First-principles data

Ca3Fe2Hf2SiO12 (I41/acd) was studied in r²SCAN+U, where its bulk elastic modulus equals 131 GPa. Within r²SCAN+rVV10, CdPbLi2Te4 (Pmn2_1, orthorhombic) is found to have an enthalpy of formation of -0.56 eV per atom. Within r²SCAN, tin(II) phosphite (SnHPO3) (C2/m, monoclinic) is found to have a net magnetic moment μ of 0.00 μ_B/atom. Nb3S4 (P-1, triclinic) was studied in r²SCAN+rVV10, where its elastic shear modulus equals 64 GPa and its E-modulus equals 163 GPa. TaHfLaO6 (Pna2_1, orthorhombic) was studied in HSE06, of the electrons alone, at long wavelengths, where its refractive index equals 2.052 and its Δn equals 0.055. The (110) surface of ordered Mg0.5Zn0.5O (Cmmm, orthorhombic) was studied in r²SCAN, where its valence band maximum below the vacuum level equals 6.36 eV. Within r²SCAN+rVV10, without spin-orbit coupling, averaged at 300 K, over all directions, BeCdSe2 (I-42d, tetragonal) is found to have a mean hole effective mass mh* of 0.68 m_e. Ag4Bi2O5 (Pnna) was studied in HSE06, where its calculated band gap equals 2.84 eV. Within r²SCAN+rVV10, TaNb2Bi (P4/nmm) is found to have an enthalpy of formation of -0.02 eV per atom. Mn5Ge2 (Ibam) was studied in r²SCAN, where its ρ equals 6.81 g/cm^3, its ΔE vs. competing phases equals -8 meV atom⁻¹, its E_coh equals 3.58 eV per atom and its DOS at EF equals 0.61 per eV per atom. Within r²SCAN+U, the (100) surface of V4CdMg3F16 (Immm, orthorhombic) is found to have a surface energy σ of 0.67 J m⁻². LiCu4Mg5(SO4)5F5 (P-1) was studied in r²SCAN, where its volume equals 11.5 A^3/atom. Within HSE06, Al2CaLi2O2N2 (P4_2/m, tetragonal) is found to have a calculated band gap of 4.98 eV. The (201) surface of Mo3B2 (P4/mbm, tetragonal) was studied in RPBE (remark: on (201), O next to Mo, H to B and Mo), where its RPBE energy barrier for dissociative chemisorption of H2O(g) equals 0.26 eV, its dissociation barrier of adsorbed H2O (RPBE) equals 0.70 eV, its RPBE transition-state energy for H2O dissociation equals 0.26 eV and its E_ads(dissociated H2O, adjacent fragments, RPBE) equals -1.19 eV. The (0001) surface of Fe14Ca4O25 (R32, rhombohedral) was studied in r²SCAN+U, where its surface energy σ equals 1.43 J m⁻². Within G0W0@r²SCAN (with r²SCAN's spin-orbit coupling added), WNbY5O12 (C2, monoclinic) is found to have a calculated Eg^dir (G0W0+SOC) of 3.00 eV and a calculated offset of the smallest direct gap above the band gap in G0W0 with SOC of 0.13 eV. Si3O3N2 (Ima2, orthorhombic) was studied in r²SCAN, where its enthalpy of formation equals -2.26 eV per atom. The (110) surface of CoNi2NaO6 (I4_1/amd, tetragonal) (NSP calculation) was studied in r²SCAN+U+rVV10, where its surface energy σ equals 1.40 J m⁻². Within HSE06, Mo2NbRbSe6 (P-62m, hexagonal) is found to have a calculated band gap of 1.41 eV. The (010) surface of MgCuSi2O6 (P2_1/c, monoclinic) was studied in r²SCAN, where its surface energy σ equals 1.03 J m⁻². Within r²SCAN+U, nickel metavanadate (NiV2O6) (Pmc2_1, orthorhombic) is found to have an elastic shear modulus of 29 GPa and an E-modulus of 77 GPa. The (010) surface of ZnCu4Si2S7 (Cc, monoclinic) was studied in r²SCAN, where its surface energy σ equals 0.46 J m⁻². Within r²SCAN, ordered Ge0.5Si0.5O2 (C2, monoclinic) is found to have an enthalpy of formation of -2.37 eV per atom. Within r²SCAN+rVV10, the (10-17) surface of ordered SrTe0.2Se0.8 (R-3m, rhombohedral) is found to have a surface energy σ of 0.62 J m⁻².